Simulation summary

K2SiGeH6 [Pm]
functional: r2SCAN
density: 1.863 g/cm³
mean distance to the nearest neighbour: 1.822 Å
lattice constant a: 4.777 Å
lattice constant b: 5.328 Å
lattice constant c: 6.892 Å
β of the conventional cell: 110.0 °

SrH4O2BrCl [Cm]
functional: PBEsol
remark: doubtful
density: 2.475 g/cm³
lattice constant a: 8.039 Å
β of the conventional cell: 103.3 °